Calculated properties

| compound | method | remark | 0 K thermochemical limit for the reaction [eV] |
|---|---|---|---|
| gas-phase dissociative electron attachment e⁻ + SeMe(NCO) → SeMe⁻ + NCO | CCSD(T)//ωB97X-D3(BJ) | not checked against measurements | 0.90 |
| gas-phase dissociative ionization e⁻ + In(C5Me5)Me2 → InMe2 + C5Me5⁺ + 2 e⁻ | r²SCAN-D4//ωB97X-D3(BJ) | not checked against measurements | 8.68 |